First-principles data

Compound & Symmetry & Case & Functional & Result \\
\hline
rhombohedral Y$_{4}$Rh$_{3}$ & R$\bar{3}$m, no. 166 & spin-orbit: if heavy & DFT-r2SCAN & minimum over directions of the phonon-limited resistivity ρ at 300 K (r2SCAN, with SOC correction if any) 22.55 μΩ-cm; r2SCAN electrical resistivity anisotropy ratio (max/min, including any SOC correction) 1.00; Ziman resistivity ρ$_{e}$-ph at T = 77 K (r²SCAN plus SOC correction, if any) 4.43 μΩ-cm; temperature coefficient of the phonon-limited resistivity at 300 K (r2SCAN, with any spin-orbit correction) 0.348 % per K; electron transport relaxation time τ$_{tr}$ at 300 K (Drude model, r2SCAN, incl. any SOC correction) 15.8 fs; Drude plasma frequency from r2SCAN, SOC-corrected where applicable 3.71 eV \\
tetragonal zinc nitride fluoride (Zn$_{2}$NF) & I$\bar{4}$2d, no. 122 & temperature: 300 & Boltzmann equation in PET-MAD, on a structure that the potential relaxed and DFT didn't & mean frequency-normalised phonon linewidth at 300 K from MLIP-based Boltzmann transport 23.40 % \\
KAgTa2N4 & P-3m1 & - & DFT-HSE06 & total magnetic moment per atom 0.00 Bohr magnetons per atom \\
CsTiNbO5 & Pnma & - & HSE06+D3 & theoretical band gap E$_{g}$ 4.47 eV \\
Zn2InPS2 & Imm2 & - & r2SCAN+rVV10 & ρ 4.40 g/cm^3; energy above the convex hull of competing phases 52 meV atom⁻¹; crystal binding energy relative to isolated atoms 3.33 eV atom⁻¹ \\
tetragonal Cs$_{2}$MgSnTe$_{4}$ & I$\bar{4}$2m, no. 121 & - & r2SCAN+rVV10 & formation energy per atom -0.95 eV atom⁻¹ \\
rhombohedral In$_{2}$Al$_{3}$BiSb$_{4}$ & R3m, no. 160 & - & HSE06+D3 & formation energy per atom -0.10 eV atom⁻¹ \\
Li2MgGa & P4/nmm & - & DFT-r2SCAN & ρ 2.65 g/cm^3; energy above the convex hull of competing phases -16 meV atom⁻¹; crystal binding energy relative to isolated atoms 2.19 eV atom⁻¹; DOS at the Fermi level 0.29 per eV per atom \\